We ran B2GP-PLYP-D3(BJ)//ωB97X-D3(BJ) on the gas-phase dissociative ionization e⁻ + Ge(CF3) → Ge⁺ + CF3 + 2 e⁻ (remark: not checked against measurements) and found that its reaction threshold energy from thermochemistry at 0 K is 10.25 eV.